| Crystal | Space group | Functional | Result | lab value |
|---|---|---|---|---|
| tetragonal Zr5Al3 | I4/mcm | DFT-r2SCAN | shear modulus of elasticity 57.6 GPa; Young's modulus 147 GPa; Poisson's ratio 0.27; volumetric mass density 5.38 g cm⁻³; bulk modulus 107 GPa; universal elastic anisotropy (AU) 0.39 | Zr5Al3 (phase not stated): density = 5.392 g/cm³ (X-ray density) |
| Na2MgRhO4 | P2/m | DFT-r2SCAN | shortest Rh–O distance 2.00 Å; shortest Mg–O distance 2.08 Å; shortest Na–O distance 2.31 Å | - |
| tetragonal Ti3AuIn2 | P4/mmm | DFT-r2SCAN | imaginary part of the dielectric constant due to interband transitions at 0.5 eV 32; imaginary part of the dielectric constant due to interband transitions at 0.75 eV 35; imaginary part of the dielectric constant due to interband transitions at 1 eV 36; imaginary part of the dielectric constant due to interband transitions at 1.25 eV 29; imaginary part of the dielectric constant due to interband transitions at 1.5 eV 24; imaginary part of the dielectric constant due to interband transitions at 2 eV 15 | - |
| orthorhombic Mg5TiIn2 | Amm2 | DFT-r2SCAN | logarithmic volume derivative of the magnetic moment 0.96; bulk modulus 52.2 GPa | - |
| monoclinic ordered Ca2In0.5Al0.5 | C2/c | DFT-r2SCAN | real dielectric function ε1(633 nm) -10; imaginary part of the dielectric constant at a wavelength of 633 nm 12 | - |
| La4CoIr | Cmmm | DFT-r2SCAN | DOS at the Fermi level (SOC included) 0.74 per eV per atom; cohesive energy per atom with spin-orbit coupling (SOC) 4.71 eV atom⁻¹ | - |
| orthorhombic Y6AgS4 | Cmcm | DFT-r2SCAN | per-atom electron population of the occupied Ag(4d) states 9.7; mean energy of the filled silver 4d states measured from the Fermi level -5.14 eV; per-atom electron population of the occupied Y(4d) states 2.1; mean energy of the filled yttrium 4d states measured from the Fermi level -2.93 eV; per-atom electron population of the occupied S(3p) states 4.6; mean energy of the filled sulfur 3p states measured from the Fermi level -5.40 eV | - |
| triclinic Na4MgNi4O10 | P1 | r2SCAN+U | average partial charge on sodium by Bader partitioning 0.87 e; average partial charge on magnesium by Bader partitioning 1.74 e; average partial charge on nickel by Bader partitioning 1.47 e; average partial charge on oxygen by Bader partitioning -1.11 e | - |